DFT results

Pb2HfNbO6 (P4/mmm) / DFT (PBE) / density of states within about 0.2 eV of the Fermi level 0.366 states/eV per atom